First-principles data

tetragonal Ti2W (I4/mmm), (110) slab, 6.8 Å film by DFT-r2SCAN -> E_vac − E_F 4.6 eV
tetragonal AlNi7 (I4/mmm) by PET-OMat-S (machine-learned potential) -> elastic stiffness c44 130.4 GPa, Poisson's ratio from the Hill-averaged bulk and shear moduli 0.303, polycrystalline longitudinal sound velocity 6.183 km/s, S-wave velocity of the polycrystalline material 3.286 km/s, θ_D from the mean sound velocity 491.8 K
monoclinic Ag2CuIr3Ni (Cm) by MACE-MPA-0 (machine-learned potential) -> heat of formation 0.4 eV/atom
cubic Laves phase Cr2Nb, Ru on the Cr site, 1 in 16 by DFT-HSE06 -> electronic density of states near the Fermi level (within about 0.4 eV) 0.762 states/eV per atom